* BH4I3Sr2 (R3m, No. 160): DFT (r2SCAN) total magnetic moment per atom 0.00 μB/atom
* Cs3Tl5 (C2/c, No. 15): DFT (r2SCAN) minimum directional plasma frequency 0.59 eV, largest principal value of the plasma frequency tensor 1.97 eV, rms electron velocity at the Fermi level 2.90 10⁵ m/s, resistivity–mean free path product 104.5 10⁻¹⁶ Ω m², ρ_0λ along the optimal transport axis 45.9 10⁻¹⁶ Ω m², highest ρλ among the transport axes 290.9 10⁻¹⁶ Ω m²
* FLuS (Pnma, No. 62): DFT (r2SCAN) pressure coefficient dν/dP of the highest optical mode at Γ -0.85 cm⁻¹ per GPa, Gruneisen parameter of the highest-frequency Gamma-point phonon -0.19, pressure slope dν/dP of the highest-wavenumber Raman band -0.85 cm⁻¹ per GPa, minimum Grüneisen parameter of zone-center modes above 50 cm⁻¹ -0.19, bulk modulus from hydrostatic compression 90 GPa, frequency of the highest optical mode at q = 0 neglecting LO–TO splitting 395 cm-1
* beta-GaS: DFT (r2SCAN) ε_∞ (r2SCAN) 5.83 [experiment: electronic permittivity 6.7 (hexagonal, in the basal plane)]
* BaCaH6Rh2 (Fm-3m, No. 225): DFT (r2SCAN) electrical resistivity due to phonon scattering at room temperature in the direction of highest conductivity, calculated with r²SCAN 5.58 micro-ohm cm, r2SCAN electrical resistivity anisotropy ratio (max/min) 1, phonon-limited resistivity at 77 K from the Ziman formula (r2SCAN) 0.26 micro-ohm cm, phonon-limited (1/ρ)(dρ/dT) at room temperature from r2SCAN 0.754 % per K, electron transport lifetime τ_tr at room temperature (Drude model, r2SCAN) 27.0 fs, intraband plasma energy at the r2SCAN level 5.71 eV
* Li5Pd4 (P-3m1, No. 164): linear response in PBEsol electron-phonon coupling constant λ 0.19
* ZrCl3 (C2/m): HSE06+D3 volume 24.8 Å³ per atom
* LiNbS2 (R3m, No. 160): DFT (r2SCAN) ΔE_f -1.48 eV/atom